Calculated properties

Compound	Space group	System	Theory	Remark	Result
LaGaSe2	C2	neutral Ga vacancy, 32-atom cell, from the pure elements	DFT-PBEsol	-	E_f 0.70 eV
Rb2OsCl4Br2(101)	I4/mmm, no. 139	11.6 Å film	DFT-r2SCAN	-	net spin moment 0.22 Bohr magnetons per atom
La3Y2ScTe6	C2/m, no. 12	neutral Te vacancy (V_Te) (next to 3 La, 2 Sc and 1 Y), 36-atom cell	vdW-DF3-opt2	-	DOS near EF (about ±0.4 eV) 0.700 states/eV per atom
Ti2BN(100)	Cmcm, no. 63	7.8 Å film	DFT-HSE06	doubtful: it includes the strain energy of another functional's geometry	γ_surf 3.10 J m-2
Sr3Zn2Sn2	Immm	(100) surface, 11.4 Å film	PET-OMat-S (machine-learned potential)	-	γ_surf 0.66 J m-2
BaY2S3	C2/m, no. 12	-	TM	-	DOS near EF (about ±0.4 eV) 0.390 states/eV per atom
InAlSe3	R3m	-	r²SCAN+D3(BJ)	-	min. optical phonon freq. at Γ (imag. as negative) 37.23 cm⁻¹
Al7P4As3	R3	-	PET-MAD-S 1.6 (machine-learned potential)	-	ΘD (elastic) 457.8 K